First-principles data

When a Zn atom (bonded to 4 O; 3.60 Å from the defect) at an O vacancy with one H 2.9 Å away (charge -1; as H on metal; the missing O was bonded to 1 In and 3 Zn; the metals nearest to the vacant site are Zn at 1.5 Å, Zn at 1.6 Å, Zn at 1.9 Å, In at 2.7 Å and In at 2.9 Å) in amorphous ternary oxide containing indium and zinc in a mole ratio of 1 to 2 is calculated with HSE06 on r2SCAN geometries (remark: such values missed their lab check; a learned potential made the glass; metals trap two of the electrons, and in HSE06 such forms are almost never as stable as charge +1), the ⁶⁷Zn NMR quadrupolar coupling parameter C_Q is 13.8 MHz.